1. Mg2PtAuSb2 [P-4m2, No. 115]: HSE06 hybrid DFT (remark: doubtful: it includes the strain energy of another functional's geometry) ΔH_mix relative to MgPtSb (F-43m) and MgAuSb (F-43m) -27.65 meV atom⁻¹